CdGaSbTe [R3m] by r2SCAN+rVV10 → volume 31.4 Å³ per atom
NiP₄Si₃ [I4̄2m, No. 121] by r2SCAN+rVV10 → bulk modulus 118 GPa
nickel orthoborate (Ni₃(BO₃)₂) [Pnnm, No. 58] by r2SCAN → computed band gap 2.51 eV
(001) InS₃Sc surface [P2₁/m, No. 11] by r2SCAN+rVV10 → ionization potential 7.03 eV